DFT results

CaNiN (calcium nickel nitride) in P4₂/mmc
functional: DFT-PBEsol
remark: not checked against measurements
electron-phonon mass enhancement parameter λ: 0.0715
electron–phonon transport coupling parameter λ_tr for current along a: 0.0707
c-axis transport electron–phonon coupling constant: 0.101
Allen-Dynes logarithmic average phonon frequency: 31.5 meV

ZrIr in Cmcm
functional: r²SCAN+SOC
remark: not checked against measurements
electron-phonon mass enhancement parameter λ: 0.211
electron–phonon transport coupling parameter λ_tr for current along a: 0.234
transport electron-phonon coupling constant λ_tr along b: 0.240
c-axis transport electron–phonon coupling constant: 0.213
Allen-Dynes logarithmic average phonon frequency: 12.1 meV